orthorhombic CoSbO<sub>4</sub>(110) slab (Imma), 4.2 Å film by HSE03 -> calculated smallest direct gap 2.708 eV
AlB2-type yttrium diboride (P6/mmm), neutral H interstitial (H<sub>i</sub>), 24-atom cell by WC -> density of states within about 0.4 eV of the Fermi level 0.302 states/eV per atom
monoclinic In<sub>3</sub>Se<sub>2</sub>S (Cm), two-dimensional structure, 2 layers by PBE0@PBE -> calculated smallest direct gap 2.477 eV
orthorhombic GeSe<sub>2</sub> (germanium(IV) selenide) (Fdd2), (010) face, 15.5 Å film by PBE+D3 (remark: doubtful: it includes the strain energy of another functional's geometry) -> surface energy 0.34 J/m²